DFT results

We ran MS-B86bl on intermetallic Ta7In in Fm-3m, no. 225 (remark: doubtful: the average over energy may be far from the value at the Fermi level itself, and can even change the other way) and found that its density of states within about 0.2 eV of the Fermi level is 1.151 states/eV per atom. We ran r2SCAN on intermetallic TaVCo6 in Cmmm, no. 65 (remark: doubtful) and found that its density of states within about 0.2 eV of the Fermi level is 0.908 states/eV per atom, its spin polarisation near the Fermi level is -62.34 % and its largest spin moment on one atom is 1.523 μB. When intermetallic Zr7Cr in Cmmm, no. 65 is calculated with r2SCAN, the density of states within about 0.2 eV of the Fermi level is 1.215 states/eV per atom. When hafnium copper aluminum silicide (Hf3CuAl3Si2) in P-62m, no. 189 is calculated with rVV10, the density of states within about 0.2 eV of the Fermi level is 0.354 states/eV per atom. When intermetallic MgAgAl4 in C2/m, no. 12 (+1.6% (001) biaxial strain) is calculated with vdW-DF, the density of states within about 0.2 eV of the Fermi level is 0.390 states/eV per atom and the mean in-plane stress, positive in tension is 0.682 GPa. We ran HSE12 on intermetallic TiNbRu2 in P4/mmm, no. 123 (shear strain of +1.2% between the [100] and [001] directions) and found that its density of states within about 0.2 eV of the Fermi level is 0.389 states/eV per atom, its mean Fermi velocity is 6.073 10⁵ m/s, its energy relative to the unstrained cell is 0.723 meV/atom and its shear stress is 1.302 GPa. We ran HSE06 on V2Ir3 in I4/mmm and found that its density of states within about 0.2 eV of the Fermi level is 0.912 states/eV per atom. We ran r2SCAN+D3(BJ)-ATM on intermetallic PdAlSn in F-43m, no. 216 and found that its density of states within about 0.2 eV of the Fermi level is 0.301 states/eV per atom and its mean Fermi velocity is 11.14 10⁵ m/s.